Calculated properties

## CdH2O2 (P-3m1), sheet, 1 layer
LDA results
valence band maximum below the vacuum level: 4.56 eV

## (110)-oriented CsCl-type nickel monoaluminide surface, 16.2-Å-thick slab
PBEsol results
surface energy σ: 1.81 J/m2